| Formula | Case | Theory | Remark | Result |
|---|---|---|---|---|
| B-site-doped BAs (F-43m) with 5.7×10²⁰ Zn atoms per cm³ (1.56% of that sublattice) | periodic neutral impurities, r2SCAN lattice of the undoped host, spin-orbit coupling neglected | r2SCAN meta-GGA | not checked against measurements | theoretical bandgap of the undoped material 1.368 eV |
| lone Mo atom adsorbed on Ti(0001) with both in-plane lattice constants expanded by 3% | - | DFT (PBEsol) | not checked against measurements; a lower route may have been missed; functionals disagree on its spin | hopping barrier along the easiest diffusion direction 0.215 eV |
| Ga-Zn-O in the amorphous phase (Ga:Zn at. ratio 1:5) | O atom (neighbours Ga at 1.81 Å (which has 4 O), Ga at 1.86 Å (3 O), Zn at 1.98 Å (4 O); 3.56 Å from the defect) at an O vacancy holding one H (charge 0; as H on metal; the missing O was bonded to 1 Ga and 3 Zn; nearest metals Zn at 1.6 Å, Ga at 1.9 Å, Zn at 2.3 Å, Zn at 2.3 Å and Ga at 3.2 Å) | r2SCAN meta-GGA | not checked against measurements; a learned potential made the glass; it may ionize in a larger cell; this form is never the stable one in HSE06 | ¹⁷O isotropic hfcc -65.7 MHz; ¹⁷O hyperfine tensor eigenvalue closest to zero -55.9 MHz; principal ¹⁷O hyperfine coupling constant of intermediate magnitude -56.4 MHz; ¹⁷O hyperfine principal value (largest in magnitude) -84.9 MHz |
| distorted, bare (100) slab of cubic TaN | surface Ta atom (bonded to 5 N, and to S of the adsorbate; 0.7 Å below the adsorbate-free surface's top heavy atom) beside intact adsorbed H2S, surface coverage 0.65 nm⁻² | r²SCAN ΔSCF on r²SCAN+rVV10 geometries | its lab check passed, but had no case like this; the thin slab distorts; the surface is metastable, as it has a lower form; the slab is probably too thin, so it may be 0.4 eV off; its calibration, in a metal, may not carry over; at best metastable, as a reacted form is lower | BE(Ta 4f7/2) relative to the Fermi edge with single-line experimental calibration 23.88 eV |